Simulation summary

compound  symmetry  functional  result
NaLaSSe  R3m  PBEsol  elastic stiffness coefficient c13 22.70 GPa; elastic stiffness coefficient c33 46.23 GPa; elastic stiffness coefficient c44 19.60 GPa; ν (Hill average) 0.255; vL (polycrystal) 3.985 km s⁻¹; polycrystalline transverse sound velocity 2.285 km s⁻¹
MgZn3S2Te2  R3m, rhombohedral  PBEsol  elastic stiffness coefficient c13 33.32 GPa; elastic stiffness coefficient c33 109.6 GPa; elastic stiffness coefficient c44 13.38 GPa; ν (Hill average) 0.333; vL (polycrystal) 4.205 km s⁻¹; polycrystalline transverse sound velocity 2.104 km s⁻¹
scandium(III) selenide  R-3c, rhombohedral  r²SCAN  elastic stiffness coefficient c13 52.91 GPa; elastic stiffness coefficient c33 115.8 GPa; elastic stiffness coefficient c44 40.35 GPa; ν (Hill average) 0.300; vL (polycrystal) 5.110 km s⁻¹; polycrystalline transverse sound velocity 2.731 km s⁻¹
Ca3Se2Te  P-3m1, trigonal  LDA  elastic stiffness coefficient c13 35.93 GPa; elastic stiffness coefficient c33 85.85 GPa; elastic stiffness coefficient c44 43.05 GPa; ν (Hill average) 0.235; vL (polycrystal) 4.769 km s⁻¹; polycrystalline transverse sound velocity 2.806 km s⁻¹
Fr2CaH4  I4/mmm  SOGGA  elastic stiffness coefficient c13 6.55 GPa; elastic stiffness coefficient c33 33.17 GPa; elastic stiffness coefficient c44 7.01 GPa; ν (Hill average) 0.230; vL (polycrystal) 2.493 km s⁻¹; polycrystalline transverse sound velocity 1.477 km s⁻¹
NaRhS2 (sodium rhodium sulfide)  R-3m, rhombohedral  PBEsol  elastic stiffness coefficient c13 44.60 GPa; elastic stiffness coefficient c33 79.11 GPa; elastic stiffness coefficient c44 29.13 GPa; ν (Hill average) 0.286; vL (polycrystal) 5.152 km s⁻¹; polycrystalline transverse sound velocity 2.821 km s⁻¹
Ac2SH4  R-3m, rhombohedral  LDA  elastic stiffness coefficient c13 36.68 GPa; elastic stiffness coefficient c33 123.8 GPa; elastic stiffness coefficient c44 29.82 GPa; ν (Hill average) 0.267; vL (polycrystal) 4.167 km s⁻¹; polycrystalline transverse sound velocity 2.351 km s⁻¹
Gd2AsN  P4/mmm, tetragonal  PBEsol  elastic stiffness coefficient c13 36.23 GPa; elastic stiffness coefficient c33 225.1 GPa; elastic stiffness coefficient c44 55.02 GPa; largest atomic spin magnetic moment 6.954 Bohr magnetons; ν (Hill average) 0.214; vL (polycrystal) 4.804 km s⁻¹
TlMgGaCl6 (thallium magnesium gallium chloride)  P312, trigonal  HSE06  elastic stiffness coefficient c13 12.21 GPa; elastic stiffness coefficient c33 22.01 GPa; elastic stiffness coefficient c44 6.58 GPa; ν (Hill average) 0.313; vL (polycrystal) 3.102 km s⁻¹; polycrystalline transverse sound velocity 1.617 km s⁻¹
Ru-Ni-Ga compound Ru2NiGa  P4/mmm, tetragonal  HSE06  elastic stiffness coefficient c13 216.1 GPa; elastic stiffness coefficient c33 355.1 GPa; elastic stiffness coefficient c44 186.0 GPa; ν (Hill average) 0.283; vL (polycrystal) 6.315 km s⁻¹; polycrystalline transverse sound velocity 3.471 km s⁻¹
RbScTe2 (rubidium scandium telluride)  R-3m, rhombohedral  PBEsol  elastic stiffness coefficient c13 20.73 GPa; elastic stiffness coefficient c33 59.58 GPa; elastic stiffness coefficient c44 21.87 GPa; ν (Hill average) 0.254; vL (polycrystal) 3.461 km s⁻¹; polycrystalline transverse sound velocity 1.988 km s⁻¹
InPO2  R-3m  PBEsol  elastic stiffness coefficient c13 94.52 GPa; elastic stiffness coefficient c33 336.2 GPa; elastic stiffness coefficient c44 48.25 GPa; ν (Hill average) 0.327; vL (polycrystal) 6.076 km s⁻¹; polycrystalline transverse sound velocity 3.081 km s⁻¹